Simulation summary

GaAs; PET-MAD-S 1.6 (machine-learned potential); total energy with respect to the NiAs structure type -450.1 meV per atom